| formula | space group | system | functional | remark | formation energy [eV per atom] | expt. |
|---|---|---|---|---|---|---|
| LaGa2Al4 | Cmmm | - | r²SCAN+SOC | - | -0.32 | - |
| CaYAuSn | F-43m | - | SCAN+rVV10 | doubtful: it includes the strain energy of another functional's geometry | -0.92 | - |
| Ta2O5 | C2/m | - | OFR2 | doubtful: it relaxed to a cell whose proportions differ from the given one's by over 8% | -2.75 | Ta2O5 (phase not stated): formation enthalpy -488.8 kcal/mol (298 K, combustion calorimetry) |
| AlCu | P21/m | - | HSE06 | doubtful: it includes the strain energy of another functional's geometry | -0.17 | AlCu (C2/m): formation enthalpy -9.5 kcal/mol (298 K) |
| In2AlGaNAs3 | Aem2 | - | TM | doubtful: it includes the strain energy of another functional's geometry | -0.20 | - |
| Au3In2Sn | P21/m | - | PBEsol | - | -0.17 | - |
| Ga2Al10As3P5Sb4 | Cm | - | PET-MAD-S 1.6 (machine-learned potential) | - | -0.44 | - |
| Hf4Ti2SiGe3 | Amm2 | - | HSE06 | - | -0.78 | - |
| Mg3Au2In3Ge | Cm | - | r²SCAN | doubtful: it includes the strain energy of another functional's geometry | -0.26 | - |
| Zr4PdAg | P4/mmm | - | r²SCAN | - | -0.31 | - |
| V4Al3 | I4/mmm | - | HSE06 | doubtful: it includes the strain energy of another functional's geometry | -0.28 | - |
| Ta2Ir2Au | P4/mbm | - | HSE06 | - | -0.54 | - |
| Sb4SSeTe4 | Cm | - | r²SCAN+D3(BJ) | - | -0.16 | - |
| Ti4GeC2Bi | P-6m2 | - | PBEsol | - | -0.74 | - |
| Cu2VSe2S2 | Cmm2 | - | MS0 | doubtful: it includes the strain energy of another functional's geometry | -0.43 | - |
| Ti4Ru5Si | P4/mmm | - | PBEsol | - | -0.77 | - |
| BaSrPt2Ga2 | P-3m1 | - | HSE06 | doubtful: it includes the strain energy of another functional's geometry | -0.84 | - |
| InGa3TeSe3 | Cm | - | SCAN+rVV10 | doubtful: it includes the strain energy of another functional's geometry | -0.49 | - |
| RbAg3Br6 | P1 | - | PET-MAD-S 1.6 (machine-learned potential) | - | -0.80 | - |
| MgBrAt | C2/m | - | r²SCAN+D3(BJ) | - | -1.55 | - |
| La2Ir2RhHg | C2/m | - | optB88-vdW | doubtful: it includes the strain energy of another functional's geometry | -0.67 | - |
| ellisite (Tl3AsS3) | R3m | - | r²SCAN | - | -0.40 | - |
| Ag4Al2Ga | Pm | - | PET-MAD-S 1.6 (machine-learned potential) | - | 0.00 | - |
| Y4SnSbS2 | P2/m | - | r²SCAN | - | -1.68 | - |
| MgY2HfO6 | P21/c | - | r²SCAN+D3(BJ) | - | -3.71 | - |
| Y3PtPd2In3 | P-62m | - | HSE06 | doubtful: it includes the strain energy of another functional's geometry | -1.04 | - |
| Sr3Al2Ge2 | Immm | - | r²SCAN+rVV10 | doubtful: it includes the strain energy of another functional's geometry | -0.61 | - |
| HfTaS3Se | Pm | 2D sheet, 1 ML | optB88-vdW | doubtful: it includes the strain energy of another functional's geometry | -1.35 | - |
| Hf2In4Ga | P4/mbm | - | PET-OMAD-S (machine-learned potential) | - | -0.24 | - |
| AgRhAl4Cu4 | P4/m | - | LDA | - | -0.40 | - |
| HfTaVC2 | R3m | - | MACE-MPA-0 (machine-learned potential) | - | -0.52 | - |
| Ca4InSb | P4/mmm | - | MS-PBEl | doubtful: it includes the strain energy of another functional's geometry | -0.58 | - |